DFT results

Crystal & Symmetry & Case & Method & Remark & me* [m₀] \\
\hline
AgNaF2 & P4/mmm & - & DFT-PBEsol & doubtful: the gap is so narrow that the bands may be inverted & 0.44 \\
Li2AsPS6 & Cm & - & DFT (r2SCAN) & - & 2.39 \\
AlGaIn2As2P2 & Pmm2 & [100]–[010] shear strain: +1.5% & DFT (LDA) & - & 0.07 \\
Zn5SSe3Te & Imm2 & - & r2SCAN+rVV10 & - & 0.14 \\
lead zirconate & P4mm & fixed PbTiO3 cell & DFT (r2SCAN) & - & 0.32 \\
SnSiO4 & Pmma & - & DFT-PBE & - & 0.49 \\
γ-HMnO2 & P21/c & +0.75% shear strain between [100] and [010] & DFT (r2SCAN) & - & 1.56 \\
AlGa3N4 & P3m1 & - & GLLB-SC & - & 0.24 \\
WMoS2Se2 & Pm & +3% biaxial strain in the (001) plane & rev-vdW-DF2 & doubtful & 0.57 \\
W2MoO9 & Cmmm & +1% biaxial strain in the (001) plane & DFT-PBE & doubtful: the gap is so narrow that the bands may be inverted & 0.24 \\
Ti2ZrHfO8 & Cmm2 & -1% uniaxial strain parallel to [100] & DFT-PBEsol & doubtful: the result may have an error that comes from the set-up or the analysis & 1.25 \\
Ga4Li12SO11 & Amm2 & - & r2SCAN+rVV10 & - & 0.53 \\
SnAl2ZnN4 & Pm & - & DFT-PBE & - & 0.17 \\
scandium niobate & P-4m2 & - & GLLB-SC & doubtful & 0.94 \\
SrZnF4 & Cmc21 & - & AM05 & - & 0.52 \\
InAlAg2Te4 & I-4 & - & PBEsol+D3(BJ) & - & 0.06 \\